Simulation summary

crystal	system	functional	alloy formation energy referenced to the corresponding Hf₃TiS₈ and Zr₃TiS₈ sheets [meV per atom]
HfZr₂TiS₈	free-standing 2D crystal	SevenNet-0 (machine-learned potential)	0.252